Computed values

Calculations on a freestanding sheet of In2SiS3 in P-1, No. 2 (2 layers thick) with rVV10 yield a m_e* of 0.88 m_0.
Calculations on BaMnAs2O8 in C2/m with PBEsol+U (remark: not the ground state; doubtful) yield a m_e* of 1.47 m_0.
Calculations on Li6TaBiO8 in Fmm2, No. 42 with r²SCAN yield a m_e* of 1.08 m_0.
With r²SCAN+rVV10, we obtain for Sn2NiF6 in P-3, No. 147 a m_e* of 2.08 m_0.
Calculations on lutetium scandate in P6_3/mmc, No. 194 with TM yield a m_e* of 0.90 m_0.
Calculations on In2GaP2Sb in Imm2 with vdW-DF-C09 yield a m_e* of 0.03 m_0.
With PBEsol+D3(BJ), we obtain for C3Sn3Si2 in Cm, No. 8 a m_e* of 0.54 m_0.
Calculations on Ag3VSe4 in P-43m, No. 215 with SCAN+rVV10 (remark: doubtful) yield a m_e* of 1.86 m_0.
With HSE06, we obtain for CsKLiAlH6 in F-43m, No. 216 a m_e* of 0.44 m_0.
With PBEsol, we obtain for BaSr3SeTe3 in Amm2 (remark: doubtful) a m_e* of 0.35 m_0.
With r²SCAN+D3(BJ), we obtain for WMoS4 in Pc, No. 7 (remark: doubtful) a m_e* of 0.67 m_0.
With HISS, we obtain for cobalt trichloride in C2/m, No. 12 (remark: doubtful) a m_e* of 2.04 m_0.